Computed values

compound, symmetry, theory, result
Na2LiMgH5, Cmc21, HSE06 hybrid DFT, calculated smallest valence-to-conduction band separation at the same k-point 3.79 eV; calculated SOC-corrected band gap 3.75 eV
C16H8O10Sc2, I4122, r²SCAN+rVV10, bulk modulus B 38 GPa
LiSc3Pu3S8, R-3m, r2SCAN meta-GGA, conduction-band effective mass 3.30 mₑ
monoclinic Sc₂V₂C₃, C2/m, r2SCAN meta-GGA, C11 304 GPa; C12 91.0 GPa; C13 108 GPa; C22 363 GPa; C23 64.8 GPa; C33 367 GPa
triclinic C₆H₁₅Cl₃N₃P₃, P1̄, r²SCAN+rVV10, average atomic basin volume of carbon from Bader analysis 9.0 Å³; average atomic basin volume of hydrogen from Bader analysis 6.9 Å³; average atomic basin volume of phosphorus from Bader analysis 14.4 Å³; average atomic basin volume of nitrogen from Bader analysis 13.1 Å³; average atomic basin volume of chlorine from Bader analysis 30.5 Å³
tetragonal Ga₃Sn₅, P4/mmm, r2SCAN meta-GGA, average atomic basin volume of gallium from Bader analysis 21.0 Å³; average atomic basin volume of tin from Bader analysis 25.9 Å³
orthorhombic PbGdCuSe₃, Cmcm, HSE06 hybrid DFT, calculated smallest valence-to-conduction band separation at the same k-point 2.11 eV; calculated SOC-corrected band gap 1.66 eV
monoclinic RbLiPuS₃, P2₁/m, r²SCAN+rVV10 shifted to the HSE06 gap, "n (λ = 589 nm, E at 21° to a) 2.12; refractive index (589 nm, 38° from c) 2.61; real part of the refractive index for E ∥ b at 589 nm 2.53"
monoclinic CaAl₂(NH₂)₈, Pc, r²SCAN+rVV10 shifted to the HSE06 gap, "real part of the refractive index for E ∥ b at 589 nm 1.61; n (λ = 589 nm, E at 35° to a) 1.63; refractive index (589 nm, 36° from c) 1.64"
monoclinic Y₂Zn₃Al, Cm, r2SCAN meta-GGA, shear modulus 51.3 GPa; Young's modulus 125 GPa; ν 0.22; ρ 5.54 g/cm3; B 73.6 GPa; universal elastic anisotropy index 0.24
CaZn11Al, C2/m, r2SCAN meta-GGA, CIELAB lightness 89; colour parameter a* -1; colour coordinate b* 0.00; chroma in the CIE L*a*b* colour space 1
Na3Bi2UTe6, C2/m, r²SCAN+rVV10, minimum Bi–Te interatomic distance 3.14 Å; minimum U–Te interatomic distance 3.18 Å; minimum Na–Te interatomic distance 3.19 Å